First-principles data

r²SCAN+rVV10 run on adsorbate-free Ru (0001) facet, surface Ru atom (bonded to 9 Ru, and to Cl of the adsorbate; level with the adsorbate-free surface's top heavy atom; one of 2 alike) beside intact adsorbed Si2Cl6, coverage 0.99 × 10¹⁴ cm⁻² (remark: at best metastable, as a reacted form is lower) finished: shortest Ru–Ru bond length = 2.61 Å, maximum Ru–Ru bond length = 2.74 Å, r(Ru_surf–Cl_ads) = 2.61 Å